First-principles data

Task: estimate the optB88-vdW//rev-vdW-DF2 result for the reaction CH₃CH₂I* → CH₂CH₂I* + H* on Ru(0001) precovered with 2.9 TMM per nm² (1.02 nm² cell, tmm: trimethylenemethane) (remark: the same calculation in rev-vdW-DF2 missed its lab check on clean surfaces' barriers; it binds differently on the clean surface; the clean surface's value is doubtful; further bonds break past the saddle).
Answer: E_TS(covered) − E_TS(clean), both relative to the gas phase 1.97 eV

Task: estimate the optB88-vdW//rev-vdW-DF2 result for the reaction Ir(MeCp)(cod)* → Ir(MeCp)* + cod* on Ir(111) precovered with 5.6 CO per nm² (1.61 nm² cell, cod: 1,5-cyclooctadiene) (remark: the same calculation in rev-vdW-DF2 missed its lab check on clean surfaces' barriers; a lower path, on which other bonds change too, may exist; DFT didn't follow the whole path; the clean surface's value is doubtful).
Answer: E_TS(covered) − E_TS(clean), both relative to the gas phase 0.23 eV

Task: estimate the optB88-vdW//rev-vdW-DF2 result for the reaction Ni(iPr-dad)2* → Ni(CH3CH(CH3)NCHCHNC(CH3)CH3)(iPr-dad)* + H* on Ni/Si-terminated NiSi(111) precovered with 3.9 CH3 per nm² (1.54 nm² cell, iPr-dad: 1,4-diisopropyl-1,4-diazabutadiene) (remark: the same calculation in rev-vdW-DF2 missed its lab check on clean surfaces' barriers; it binds differently on the clean surface).
Answer: E_TS(covered) − E_TS(clean), both relative to the gas phase 1.00 eV

Q: What does optB88-vdW//rev-vdW-DF2 give for the RhCl₃* → RhCl₂* + Cl* elementary reaction on Si-terminated MnP-type RhSi ((011) facet, axes b < a < c) with an Rh precoverage of 20.2 per nm² (1.58 nm² cell) (remark: the same calculation in rev-vdW-DF2 missed its lab check on clean surfaces' barriers; the saddle is mainly another motion than the bond's breaking; the clean surface's value is doubtful)?
A: The E_TS(covered) − E_TS(clean), both relative to the gas phase is -1.47 eV.